Simulation summary

When Ni(CH2CHCH2)Cp adsorbed on Ni-terminated δ-Ni2Si(100) (axes b < a < c) precovered with 4.8 I per nm² (1.05 nm² cell) is calculated with optB88-vdW//rev-vdW-DF2 (remark: the same calculation in rev-vdW-DF2 missed its lab check on clean surfaces; it binds differently on the clean surface), the adsorption energy penalty vs. the clean surface (positive = weaker binding) is 2.05 eV.